| Compound | Space group | Theory | Energy above the hull (EAH) [meV per atom] | Cohesive energy E_c [eV atom⁻¹] | Crystallographic density D_x [g cm⁻³] |
|---|---|---|---|---|---|
| Cu2ZnGeSe2S2 | Fmm2, no. 42 | DFT-r2SCAN | 16 | 3.50 | 5.04 |